Simulation summary

orthorhombic AcHF4 (space group Cmcm, no. 63) by r2SCAN meta-GGA => theoretical minimum vertical gap between the valence and conduction bands 8.03 eV, theoretical Eg (with SOC) 7.89 eV